Computed values

amorphous form of InGaZnO$_{4}$, nearest metal to an H on metal at an O vacancy holding one H (charge +1) by LAK ΔSCF on r2SCAN geometries (remark: not checked against measurements; a learned potential made the glass; some sites aren't minima in HSE06; some sites include a lasting rearrangement of the glass) -> intersite spread in the chemical shift of the In 3d photoelectron binding energy (1σ, restricted to the 9 sites where that atom is In) 0.24 eV, intersite spread in the chemical shift of the Zn 2p photoelectron binding energy (1σ, restricted to the 17 sites where that atom is Zn) 0.35 eV